Computed values

Q: What does r2SCAN+rVV10 give for adsorption structure of HfBr$_{4}$ on bare, non-hydroxylated α-MoO$_{3}$(010) (associative (non-dissociative) adsorption at 0.77 nm⁻²) (remark: not checked against measurements)?
A: The binding energy to the surface (negative if bound) is -0.61 eV.

Q: What does r2SCAN+rVV10 give for a C atom (bonded to H and 2 C, and to Cu of the surface; one of 2 alike) of intact adsorbed MgCp2 on clean (111) surface of copper (adsorbed at a surface density of 1.14 × 10¹⁴ per cm²) (remark: partly dissociated, with a bond stretched by over 18%; at best metastable, as a reacted form is lower)?
A: The interatomic distance between bonded C and H atoms is 1.09 Å, the C-C bond distance is 1.42 Å, the C–Cu bond length to the surface is 2.28 Å and the height z (z = 0 at the top heavy atom of the adsorbate-free surface) is 2.4 Å.